First-principles data

HSE run on MgZn3Se4 (P-43m), Mg-site Cr (Cr_Mg) finished: (+1/0) level relative to the valence band maximum = 0.61 eV, (+1/0) level's depth below the conduction band minimum = 2.02 eV, (0/−1) level relative to the valence band maximum = 2.33 eV, (0/−1) level's depth below the conduction band minimum = 0.30 eV
r2SCAN+rVV10 with HSE06 band edges run on SrMg2Sb2 (P-3m1), Mg vacancy (V_Mg) finished: (0/−1) level relative to the valence band maximum = 0.04 eV, (0/−1) level's depth below the conduction band minimum = 1.47 eV, (−1/−2) level relative to the valence band maximum = 0.14 eV, (−1/−2) level's depth below the conduction band minimum = 1.36 eV
HSE run on wurtzite GaN (P63mc), As on N's site next to Cd on Ga's site (remark: As_N–Cd_Ga can rearrange into a lower defect) finished: (+1/0) level relative to the valence band maximum = 0.50 eV, (+1/0) level's depth below the conduction band minimum = 2.70 eV, (0/−1) level relative to the valence band maximum = 1.51 eV, (0/−1) level's depth below the conduction band minimum = 1.69 eV
r2SCAN with HSE06 band edges run on Na2BeB2O5 (C2/c), Be-site Li (Li_Be), in the growth that favours it most (remark: further charges may be stable) finished: defect formation energy at the valence band maximum (q = +1) = 1.32 eV, defect formation energy at the valence band maximum (q = 0) = 1.11 eV, defect formation energy at the valence band maximum (q = -1) = 3.75 eV